Computed values

We ran r2SCAN+rVV10 on the etch step (*CH2)2(*O)SiF + HF(g) → (*CH2)2SiF2 + *OH (HF breaking the Si-O back bond; CH2 in place of two of the site's O neighbours) on α-cristobalite SiO2(101) with 4.9 single silanols per nm² (1.63 nm² cell) and found that its r(Si–F) (newly formed bond, product) is 1.61 angstrom and its r(O–H) (newly formed bond, product) is 0.97 angstrom.
When the etch step (*N)2SiF2 + CH2F2(g) → (*N)SiF3 + *N(CH2F) (CH2F2 breaking the Si-N back bond; once the site has reacted with 1 HF; the site also has a dative bond to *NH2) on beta-Si3N4 (0001) surface bearing 6.0 NH2 and 6.0 NH per nm² (1.50 nm² cell) is calculated with r2SCAN+rVV10, the length of the Si–F bond formed in the reaction, in the product geometry is 1.68 angstrom and the length of the N–C bond formed in the reaction, in the product geometry is 1.45 angstrom.
When the etch step (*Si)2(*SiH)SiF + HF(g) + H2O(g) → (*Si)2SiF2 + *SiH2 + H2O(g) (HF breaking the Si-Si dimer bond, with H2O as the proton's relay; biaxially strained by +2%) on H-terminated Si(100)-(2×1) (one H per dimer atom) (1.23 nm² cell) is calculated with r2SCAN+rVV10, the r(Si–F) (newly formed bond, product) is 1.60 angstrom and the r(Si–H) (newly formed bond, product) is 1.48 angstrom.
We ran r2SCAN+rVV10 on the etch step F(g) → F (on its neighbour Si), with none of the surface's bonds parted (the first reaction of F• near the Ge-Si back bond of (*Si)2(*SiF)GeF) on Si0.5Ge0.5(100)-(2×1), with one F on each dimer atom (at a site where one Si atom starts bonded to Si at 2.35, Ge at 2.39, Ge at 2.40, Ge at 2.40 Å, 1.22 nm² cell) (remark: its electronic state is in doubt; one random arrangement of the alloy) and found that its length of the Si–F bond formed in the reaction, in the product geometry is 1.64 angstrom.